First-principles data

We ran r²SCAN+U on K3Mn2Si2O8 (P-4, #81) and found that its ρ_calc is 3.03 g cm⁻³ and its ΔE vs. competing phases is 64 meV/atom.
When MgInO(BO3) (Pnma) is calculated with r²SCAN, the ρ_calc is 4.76 g cm⁻³ and the E_coh is 5.58 eV/atom.